At the HSE06+D3 level, In2GeS (space group I-42d) shows an atomic volume of 27 Å^3/atom.
According to r2SCAN meta-GGA, Pd₂CuAl₄ (space group P4/mmm) has an atomic volume of 15 Å^3/atom.